Computed values

DFT-r2SCAN predicts that the fluorine-on-oxygen substitutional defect in InGaZnO₄ (amorphous, low density, 5.53 g/cm³) (O site, defect-free cell: d(O–Ga) = 1.86 Å, d(O–Zn) = 1.94 Å, d(O–In) = 2.32, 2.40 Å) (remark: a learned potential made the glass; not checked against measurements; one site in one model; in a larger cell the conduction band may take its electrons) has a (+1/-1) transition level below the conduction band of -0.69 eV.